DFT results

Sc5O2 (P-1), neutral point defect V_O, 28-atom simulation cell, Sc-rich chemical potentials by DFT (PBEsol) -> defect formation enthalpy ΔHf -0.03 eV
Y3TaPd12 (P4/mmm), neutral point defect Y_Pd (site 4 of 5), relative to the pure elements, supercell of 32 atoms by DFT (PBEsol) -> defect formation enthalpy ΔHf 1.37 eV
YPt6Ga (P4/mmm), neutral point defect Ga_Y, relative to the pure elements, supercell of 32 atoms by DFT (r2SCAN) -> defect formation enthalpy ΔHf 2.72 eV
Ta3WTi2C6 (P-1), neutral point defect V_Ta (site 1 of 2), relative to the pure elements, supercell of 24 atoms by PET-OMAD-S (machine-learned potential) -> defect formation enthalpy ΔHf 5.49 eV
Ti3Nb2Al2C3 (R3m), neutral point defect V_C (site 2 of 3), relative to the pure elements, supercell of 40 atoms by PET-MAD-S 1.6 (machine-learned potential) -> defect formation enthalpy ΔHf 2.37 eV
In2GaAsSb2 (P-4m2), neutral point defect In_As, relative to the pure elements, supercell of 24 atoms by DFT (r2SCAN) -> defect formation enthalpy ΔHf 1.91 eV
Cs2AgIrCl6 (Fm-3m), neutral point defect Cu_i, relative to the pure elements, supercell of 30 atoms by DFT (PBEsol) -> defect formation enthalpy ΔHf 1.54 eV
TiHfCN (Pmm2), neutral Hf-on-Ti antisite (next to 4 C and 2 N), 32-atom cell, from the pure elements by TM (remark: doubtful: it includes the strain energy of another functional's geometry) -> defect formation enthalpy ΔHf -0.37 eV
CsAu3S2 (P-3m1), neutral point defect Au_S, relative to the pure elements, supercell of 36 atoms by MACE-MPA-0 (machine-learned potential) -> defect formation enthalpy ΔHf 1.68 eV
RhPt2B (Pmmn), neutral Rh vacancy, 32-atom cell, from the pure elements by DFT (PBEsol) -> defect formation enthalpy ΔHf 1.23 eV
Mg4Bi3 (I-43d), neutral point defect C_i, 28-atom simulation cell, Bi-rich chemical potentials by hybrid DFT (HSE06) (remark: doubtful: it includes the strain energy of another functional's geometry) -> defect formation enthalpy ΔHf 2.36 eV
Ti5Ge2Si (Fmmm), neutral point defect Si_Ge, relative to the pure elements, supercell of 32 atoms by hybrid DFT (HSE06) (remark: doubtful: it includes the strain energy of another functional's geometry) -> defect formation enthalpy ΔHf -0.29 eV
NbMo3 (P4/mmm), neutral point defect V_Nb, 32-atom simulation cell, Nb-rich chemical potentials by DFT (PBEsol) -> defect formation enthalpy ΔHf 4.43 eV
PtPdSi (P4/nmm), neutral point defect V_Pd, relative to the pure elements, supercell of 24 atoms by DFT (PBEsol) -> defect formation enthalpy ΔHf 1.65 eV
ordered W0.25Mo0.75STe (Pmm2), neutral point defect V_S (next to 3 Mo), relative to the pure elements, supercell of 24 atoms by DFT (LDA) (remark: doubtful: it includes the strain energy of another functional's geometry) -> defect formation enthalpy ΔHf 3.51 eV
V6PtNi (Pm-3), neutral point defect Ni_Pt, relative to the pure elements, supercell of 32 atoms by DFT (PBEsol) -> defect formation enthalpy ΔHf 1.17 eV